compound; case; theory; remark; ¹¹⁵In quadrupolar coupling constant C_Q [MHz]; asymmetry parameter of the nuclear quadrupole interaction
underdense amorphous InGaZnO4 of density 5.24 g/cm³; "In atom (with a share of the trapped electrons; neighbours O at 2.12, 2.15 and 2.23 Å; nearest metal Ga at 2.72 Å; 3.9 Å from the defect) at an O vacancy holding one H (charge -1; as H on metal; the missing O was bonded to 2 In and 1 Ga; nearest metals Ga at 1.8 Å, In at 2.2 Å, In at 2.5 Å, Ga at 3.2 Å and In at 3.5 Å)"; r2SCAN; "such values missed their lab check, which had only other elements; a learned potential made the glass; metals trap two of the electrons, and in HSE06 such forms are almost never as stable as charge +1; includes a lasting rearrangement of the glass"; -306; 0.74